Simulation summary

polar orthorhombic (Pca21) ZrO2 with Sr on 3.12% of the cation sites and compensating vacancies on 1.56% of the O sites, (001) film at +1% biaxial strain, one quasi-random Zr31SrO63 cell; PBEsol (remark: not checked against measurements); a-axis length: 5.319 Å; b lattice parameter: 5.106 Å; c-axis length: 5.062 Å
zinc-blende aluminum phosphide, Co_{i}; HSE06 (remark: a lower state may be missing; less sure for a partly filled d or f shell; a charge may not be stable; this method missed its lab check); (+1/+2) double donor level above the valence band: 0.05 eV; (+1/+2) double donor level below the conduction band: 2.24 eV
bixbyite indium(III) oxide, N_{i}, charge +3, C2 symmetry, local vibrational mode: the 3rd highest of 3; r2SCAN (remark: its lab check passed, but had no case like this); harmonic vibrational frequency: 867 cm⁻¹; harmonic LVM frequency (defect nitrogen as ¹⁵N instead of ¹⁴N): 863 cm⁻¹
Nb7B6C3 (space group Cmmm), r2SCAN structure, axes a < c < b; r²SCAN + Boltzmann transport with a constant mean free path (remark: this method missed its lab check; so anisotropic that a polycrystal's value can lie far from the mean); ordinary R_H (B ∥ a, B → 0, 295 K): -4.80 ×10⁻¹⁰ m³/C; ordinary low-field Hall coefficient R_H for B ∥ b at 295 K (negative for electrons): -7.83 ×10⁻¹⁰ m³/C; ordinary weak-field Hall coefficient at 295 K with the field along the c axis (negative for electron-like carriers): -3.30 ×10⁻¹⁰ m³/C; low-field ordinary Hall constant at 295 K, averaged over field directions (positive if hole-like): -5.31 ×10⁻¹⁰ m³/C